{"compound": "surface reaction Mo(C₂H₅)F₄* + H* ⟶ MoF₄* + C₂H₆* on the Mo(110) slab", "method": "harmonic transition-state theory on RPBE//rev-vdW-DF2", "base-10 logarithm of the per-site forward rate constant in s⁻¹ at 200 °C and unit coverages": 0.7, "base-10 logarithm of the per-site forward rate constant in s⁻¹ at 300 °C and unit coverages": 2.8, "base-10 logarithm of the per-site forward rate constant in s⁻¹ at 400 °C and unit coverages": 4.4, "log10 kb (s⁻¹ per site, unit coverages) at 300 °C": -2.0}
{"compound": "transition state for the gas-phase protolysis reaction TaBr₅ + HCOOH → Ta(HCOO)Br₄ + HBr", "system": "singlet pathway", "method": "ωB97X-D3(BJ)", "bond-forming H···Br distance [angstrom]": 1.43, "BO_Mayer(H–Br) of the forming bond": 0.95}
{"compound": "gaseous OsF3", "system": "name: osmium trifluoride", "method": "CCSD(T)//ωB97X-D3(BJ)", "remark": "not checked against measurements; includes a large, rough spin-orbit shift; not a one-electron transition, so may not be a spectrum's first strong band", "vertical photodetachment energy of the anion [eV]": 3.09}
{"compound": "(dimethylamino)trimethylsilane adsorbed on clean Co(0001)", "system": "adsorbed without dissociation, 1.19/nm²", "method": "r²SCAN+rVV10", "min. d(N–Co), adsorbate N to surface Co [angstrom]": 2.24, "largest-magnitude change in Si-N bond length on adsorption (signed) [angstrom]": 0.080, "largest-magnitude change in C-N bond length on adsorption (signed) [angstrom]": 0.032, "largest-magnitude change in Si-C bond length on adsorption (signed) [angstrom]": -0.011}